Computed values

- clean (111) surface of aluminum, surface Al atom (bonded to 8 Al, and to O of the adsorbate; 0.2 Å above the adsorbate-free surface's top heavy atom) beside intact adsorbed HCOOH, θ = 0.91 nm⁻²: r²SCAN+rVV10 smallest bonded Al–Al distance 2.73 Å, maximum bond distance r_max(Al–Al) 2.96 Å, distance from surface Al to the bonded O atom of the adsorbate 1.92 Å
- sapphire (aluminum(III) oxide), complex formed by a Zr substitutional on Al and a C substitutional on O, charge 0, spin 1/2, about C1 symmetry, nucleus: C with 3 Al at 1.92 to 2.01 Å and 1 Zr at 2.04 Å, part of the defect and with the most spin: PBEsol on HSE06 geometries ¹³C isotropic hyperfine parameter a_iso 49.2 MHz, dipolar ¹³C hyperfine coupling constant T (A∥ = a_iso + 2T) 61.4 MHz, N↑ − N↓ in the atom's Voronoi cell 0.690 electrons
- Al2O3/4H-SiC(0001) interface with one nearby Si atom replaced by C, in 4H-SiC at 1.0 Å from interface 1, the Si-face (0001) side contacting Al2O3, (3C, 1O)-coordinated site: HSE06 hybrid DFT (remark: one site in one model; includes a wider rearrangement of the stack; not converged with the cell's size; an unsure charge correction; this method missed its lab check; includes rebonding) ΔQ between the relaxed geometries of charge states 0 and -2 18.0 amu^½ Å
- gaseous InMe3(thf), name: trimethyl(tetrahydrofuran)indium: binary-encounter-Bethe (BEB) theory on Hartree-Fock orbitals with an ωB97M-V threshold (remark: this method missed its lab check) total electron-impact ionization cross section at the peak 24.6 Å²